DFT results

| compound | space group | case | functional | remark | result |
|---|---|---|---|---|---|
| monoclinic IGZO (InGaZnO₄) | #10 | gallium monovacancy neighboring a substitutional silicon impurity at the gallium site (V_Ga–Si_Ga), ordered cations, spin moment of 1 μB in the -1 charge state and 0 μB in the -2 charge state, with the -1 state in a metastable geometry | r2SCAN | one charge is never the lowest (negative U); such barriers missed their lab check, and real ones can be far lower | classical capture barrier from the configuration-coordinate curves (electron capture at charge -1) 0.11 eV; Marcus capture barrier (electron capture at charge -1) 0.17 eV; Marcus capture barrier (hole capture at charge -2) 0.04 eV |
| 4H-silicon carbide | - | oxygen interstitial neighboring a silicon-on-carbon antisite defect (Oᵢ–Si_C), C_h site, net magnetic moment 0 μB at q = +2 and 1 μB at q = +1, not the lowest-energy form but a metastable one at q = +1 | HISS | one charge is never the lowest (negative U); the carrier changes its orbital on the way; such barriers missed their lab check, and real ones can be far lower | classical capture barrier from the configuration-coordinate curves (hole capture at charge +1) 0.16 eV; Marcus capture barrier (hole capture at charge +1) 0.12 eV |
| silicon (Si) | - | native silicon interstitial neighboring a substitutional boron atom (Siᵢ–B_Si), μ_tot(q = 0) = 1 μB, μ_tot(q = -1) = 0 μB | HISS | one charge is never the lowest (negative U); such barriers missed their lab check, and real ones can be far lower | classical capture barrier from the configuration-coordinate curves (electron capture at charge 0) 0.02 eV; Marcus capture barrier (electron capture at charge 0) 0.01 eV; Marcus capture barrier (hole capture at charge -1) 0.47 eV |
| monoclinic ZrO2 | P21/c | Mg on Zr's site, net spin 0 μB at charge 0 and 1 μB at charge -1 | HSE06 | one charge is never the lowest (negative U); one vibration describes it poorly; from an extrapolated curve; such barriers missed their lab check, and real ones can be far lower | classical capture barrier from the configuration-coordinate curves (electron capture at charge 0) 0.03 eV; Marcus capture barrier (electron capture at charge 0) 0.00 eV |
| beta-silicon nitride | - | hydrogen interstitial neighboring a nitrogen monovacancy (Hᵢ–V_N), N site with 3 Si ligands, mean bond length 1.73 Å, net spin moment 0 μB when the charge is 0 and 1 μB when it is -1, metastable geometry at charge -1 | DD-r2SCAN | one charge is never the lowest (negative U); such barriers missed their lab check, and real ones can be far lower | classical capture barrier from the configuration-coordinate curves (electron capture at charge 0) 0.21 eV; Marcus capture barrier (electron capture at charge 0) 0.14 eV |
| indium(III) phosphide (InP) | - | native indium interstitial (Inᵢ), μ_tot(q = +2) = 1 μB, μ_tot(q = +1) = 0 μB | DD-r2SCAN | such barriers missed their lab check, and real ones can be far lower | classical capture barrier from the configuration-coordinate curves (electron capture at charge +2) 0.42 eV; Marcus capture barrier (electron capture at charge +2) 0.22 eV; classical capture barrier from the configuration-coordinate curves (hole capture at charge +1) 0.54 eV; Marcus capture barrier (hole capture at charge +1) 0.68 eV |
| Si2N2O | Cmc21 | vanadium (V, which isn't a vacancy) on Si's site, net spin 1 μB at charge 0 and 2 μB at charge -1 | HISS | such barriers missed their lab check, and real ones can be far lower | classical capture barrier from the configuration-coordinate curves (electron capture at charge 0) 2.34 eV; Marcus capture barrier (electron capture at charge 0) 2.14 eV; classical capture barrier from the configuration-coordinate curves (hole capture at charge -1) 1.50 eV; Marcus capture barrier (hole capture at charge -1) 1.39 eV |
| wurtzite GaN | P63mc | interstitial H next to interstitial N, net spin 1 μB at charge +1 and 0 μB at charge 0 | r2SCAN | such barriers missed their lab check, and real ones can be far lower | classical capture barrier from the configuration-coordinate curves (electron capture at charge +1) 0.07 eV; Marcus capture barrier (electron capture at charge +1) 0.03 eV; Marcus capture barrier (hole capture at charge 0) 0.05 eV |
| gallium(III) arsenide (GaAs) | - | molybdenum interstitial (Moᵢ), μ_tot(q = +1) = 1 μB, μ_tot(q = 0) = 0 μB | HISS | from an extrapolated curve; such barriers missed their lab check, and real ones can be far lower | classical capture barrier from the configuration-coordinate curves (hole capture at charge 0) 1.51 eV |
| zircon-type hafnium orthosilicate | - | substitutional nitrogen impurity at the oxygen site (N_O), μ_tot(q = 0) = 1 μB, μ_tot(q = -1) = 0 μB | DD-r2SCAN | from an extrapolated curve; such barriers missed their lab check, and real ones can be far lower | classical capture barrier from the configuration-coordinate curves (hole capture at charge -1) 0.94 eV |
| alpha-quartz silicon dioxide | #154 | silicon monovacancy neighboring a substitutional phosphorus impurity at the silicon site (V_Si–P_Si), net magnetization 1 μB (q = -2), 0 μB (q = -3), metastable geometry for q = -3 | HISS | one charge is never the lowest (negative U); an unsure charge correction; one vibration describes it poorly; such barriers missed their lab check, and real ones can be far lower | classical capture barrier from the configuration-coordinate curves (electron capture at charge -2) 0.13 eV; Marcus capture barrier (electron capture at charge -2) 0.21 eV |
| ordered Hf₀.₅Zr₀.₅O₂ | #7 | oxygen monovacancy neighboring a substitutional yttrium impurity at the zirconium site (V_O–Y_Zr), 1Hf+2Zr-coordinated O site (mean 2.11 Å), net spin polarization 0 μB in the +1 charge state and 1 μB in the 0 charge state | HISS | such barriers missed their lab check, and real ones can be far lower | classical capture barrier from the configuration-coordinate curves (electron capture at charge +1) 0.11 eV; Marcus capture barrier (electron capture at charge +1) 0.10 eV |